Computed values

Q: What does r²SCAN give for ScB4 (space group No. 127)?
A: The density of states N(E) averaged over approximately E_F ± 0.4 eV is 0.128 states/eV per atom.

Q: What does PET-OMAD-S (machine-learned potential) give for a neutral Cu-on-Ta antisite (14-fold site) in Ta4Cu3 (space group P6/mmm) (28-atom cell, Cu-rich)?
A: The ΔE_f is 0.64 eV.

Q: What does LDA give for Si substituting for Ga in Nb2GaC MAX phase (space group P63/mmc) (1 in 8)?
A: The density of states N(E) averaged over approximately E_F ± 0.4 eV is 0.417 states/eV per atom.

Task: estimate the r²SCAN result for a neutral Sc antisite on the Zn site (Sc_{Zn}) in ScPdZn4 (space group No. 216) (24-atom supercell).
Answer: density of states N(E) averaged over approximately E_F ± 0.4 eV 0.594 states/eV per atom

Q: What does PBEsol+DMFT give for the (0001) facet of ScPd2In2 (space group No. 164) (5.5 Å thick film)?
A: The highest long-lived on-site d-electron moment in the paramagnetic (PM) phase is 0.000 μ_B, the largest instantaneous d-shell magnetic moment is 0.701 μ_B and the quasiparticle mass enhancement is 1.003.

Q: What does r²SCAN give for the (11-20) facet of BaVF6 (space group No. 148) (3.7 Å thick film)?
A: The ionization potential is 6.22 eV.

Q: What does r²SCAN give for the (11-20) facet of HgZn3Se4 (space group No. 156) (10.1 Å thick film)?
A: The ionization potential is 5.75 eV.

Q: What does PBEsol give for the (010) facet of Pd6Cu5Ge (space group No. 65) (12.6 Å thick film)?
A: The surface formation energy is 1.72 J/m².

Q: What does HSE06 give for neutral H at an interstitial site (H_{i}) in KYO2 (space group No. 194) (32-atom supercell) (remark: doubtful)?
A: The net spin magnetization integrated over the cell is 0.500 μ_B and the largest on-site spin moment is 0.046 μ_B.

Q: What does PBEsol give for the (100) facet of LaNi4Zn2 (space group No. 139) (9.3 Å thick film)?
A: The surface formation energy is 1.71 J/m².

Q: What does SevenNet-0 (machine-learned potential) give for the (001) facet of MnGaGe (space group No. 139) (23.0 Å thick film)?
A: The surface formation energy is 0.39 J/m².

Q: What does r²SCAN+D3(BJ) give for USOCl2 (space group No. 160) (remark: doubtful: the cell and its end members may not have kept one structure)?
A: The ΔH_mix relative to UO2Cl2 (R-3m) and US2Cl2 (R-3m) is 17.38 meV per atom.